DFT results

Compound; Symmetry; Case; experiment; Theory; Remark; Result
tetragonal LaRhSi3(100) surface; I4mm, No. 107; 8.5 Å thick film; -; PBEsol; -; "average nearest-neighbour interatomic distance 2.508 angstrom; slab thickness between the outermost nuclei 6.368 angstrom; separation of the closest pair of atoms 2.289 angstrom"
alpha-Ti; P63/mmc; (10-10) surface, 10.2 Å film; -; PBEsol; -; N(E) within ~0.2 eV of E_F 1.706 states/eV per atom
tetragonal LaZn2InAs(100) surface; P4/nmm, No. 129; 7.1 Å thick film; -; MACE-MPA-0 (machine-learned potential); -; surface energy 0.53 J m⁻²
MgAl2H8 (magnesium aluminum hydride); -; Cd_Al in a sheet, substituted fraction x = 1/8; -; PBEsol; doubtful; ionisation energy 7.21 eV
cubic YCu(110) surface; Pm-3m, No. 221; 9.8 Å thick film; -; r2SCAN; -; E_vac − E_F 3.25 eV
rhombohedral ordered Ga0.5Al0.5P(11-20) surface; R3m, No. 160; 7.8 Å thick film; -; PBE+D3(BJ); -; CBM depth below vacuum 4.23 eV
trigonal Bi5SbTe6; P3m1, No. 156; Vac_Bi^0 (site 2 of 5), cell size N_atoms = 36; -; PBE+D3(BJ); -; "mean outward relaxation of the nearest neighbours around the defect 0.003 angstrom; largest host-atom relaxation distance 0.238 angstrom"
rhombohedral NiCu2Al(11-20) surface; R-3m, No. 166; 7.8 Å thick film; -; PBEsol; -; "average nearest-neighbour interatomic distance 2.429 angstrom; slab thickness between the outermost nuclei 7.141 angstrom; separation of the closest pair of atoms 2.312 angstrom"
half-Heusler ZrCoSb; -; Sn_Sb, substituted fraction x = 1/8; -; r2SCAN; -; "cell length a 6.072 angstrom; average distance from the dopant site to its 4 nearest neighbors 2.654 angstrom; relative variation of the volume per atom 0.310 %"
rhombohedral MgAg(10-10) surface; R-3m, No. 166; 4.3 Å thick film; -; PBE; doubtful: it includes the strain energy of another functional's geometry; surface energy 0.93 J m⁻²
SiSe2; Ibam; neutral Se-on-Si antisite, 36-atom cell; -; PBE+D3(BJ); -; "mean outward relaxation of the nearest neighbours around the defect 0.222 angstrom; largest host-atom relaxation distance 0.401 angstrom"
tetragonal PbF4 (lead tetrafluoride); I4/mmm, No. 139; free-standing 2D crystal, 2 layers thick; -; LDA; -; ionisation energy 10.90 eV
orthorhombic ordered Hf0.25Zr0.25Ti0.5O2; C222, No. 21; -; -; PBE; -; ΔH_f -3.27 eV/atom
WMoTe4; Pm; Bi substituting for Te (site 4 of 8), 1 in 16; -; PBE; doubtful: it includes the strain energy of another functional's geometry; ΔE_sub 1.05 eV
SiO2; -; (100) film, about 8 Å thick; -; PBEsol; -; CBM depth below vacuum 4.12 eV
WMoSe2STe; -; sheet; -; PBEsol; -; "average nearest-neighbour interatomic distance 2.486 angstrom; height difference Δz between the highest and lowest atoms 3.523 angstrom; cell length a 3.299 angstrom; b-axis length 5.691 angstrom; average distance between S and its 3 nearest neighbours 2.402 angstrom; average distance between Se and its 3 nearest neighbours 2.527 angstrom"
Ag2Ni3Sn2; C2/m; (001) surface, 14.9 Å film; -; PBEsol; -; E_vac − E_F 4.34 eV
monoclinic HfTi5N6; C2/m, No. 12; -; -; PBE; -; N(E) within ~0.4 eV of E_F 0.391 states/eV per atom
tetragonal PtNiSi2(110) surface; P4mm, No. 99; 4.6 Å thick film; -; LDA; -; surface energy 1.04 J m⁻²
cassiterite (tin dioxide); -; (100)-oriented surface, 11.9 Å thick film; SnO2 (P42/mnm): band gap = 3.6 eV (n-type); revPBE; -; computed lowest direct bandgap 1.415 eV
2H-cuprous aluminate; -; Cu_Al^0, cell size N_atoms = 32; -; AM05; doubtful: the moment doesn't fit the electron count, so bands are partly filled on this k-mesh; "net spin magnetisation per cell 0.553 Bohr magnetons; largest atomic spin magnetic moment 0.249 Bohr magnetons"
monoclinic CuAl3; C2/m, No. 12; Ga_Al (next to 8 Al and 4 Cu), substituted fraction x = 1/27; -; r2SCAN; doubtful: it includes the strain energy of another functional's geometry; ΔE_sub 0.14 eV
BiSbAs2O10; P-1; -; -; r2SCAN; doubtful: it includes the strain energy of another functional's geometry; ΔH_f -1.22 eV/atom
rhombohedral ordered Ga0.75Al0.25P; R3m, No. 160; Cd_Al, substituted fraction x = 1/4; -; PBEsol; -; "computed width of the largest electronic gap close to E_F 1.259 eV; computed highest occupied to lowest unoccupied eigenvalue gap 0.000 eV"
cubic LiAgTe(110) surface; F-43m, No. 216; 9.2 Å thick film; -; PBE+D3(BJ); -; ionisation energy 4.38 eV
monoclinic ordered Cd0.5Zn0.5Cl2; C2/m, No. 12; free-standing 2D crystal, 1-layer slab; -; PET-OMAD-S+D3(BJ) (machine-learned potential); -; energy of cleavage 0.29 J m⁻²
trigonal Zn3SSe2(11-20) surface; P3m1, No. 156; 8.0 Å thick film; -; PBE+D4; doubtful: it includes the strain energy of another functional's geometry; surface energy 0.53 J m⁻²
trigonal GaAl2P3(11-20) surface; P3m1, No. 156; 5.8 Å thick film; -; MS2; doubtful: it includes the strain energy of another functional's geometry; surface energy 1.07 J m⁻²
monoclinic In6C3Te2S; Cm, No. 8; -; -; PBE; -; computed E_gap 0.00 eV
monoclinic ordered Ag5PS4I1.5Cl0.5; Cm, No. 8; -; -; PET-MAD-S 1.6 (machine-learned potential); -; mean atomic volume 23.3 Å³ per atom
trigonal Ga2AlAs3; P3m1, No. 156; Fe_Ga (site 1 of 2), substituted fraction x = 1/8; -; r2SCAN; -; "net spin magnetisation per cell 5 Bohr magnetons; largest atomic spin magnetic moment 3.622 Bohr magnetons"
monoclinic Si2CO6; C2, No. 5; H_i^0, cell size N_atoms = 36; -; HSE06@PBE; doubtful; computed width of the largest electronic gap close to E_F 3.606 eV